Simulation summary

dangling bond of Si3≡C• type near the SiO2/4H-SiC(1-100) interface, interface 1, depth 0.4 Å on the 4H-SiC side; HSE06 hybrid DFT (remark: one site in one model; one charge is only metastable; this method failed its lab check); vertical level above valence band of 4H-SiC (charge +1 to 0): 0.28 eV; relaxation energy after the vertical transition (charge +1 to 0): 0.63 eV; mass-weighted displacement ΔQ between the charge states (+1/0): 1.6 amu^½ Å